DFT results

## monoclinic SrSn(PO4)2 (space group #12)
r2SCAN results
compression modulus: 74 GPa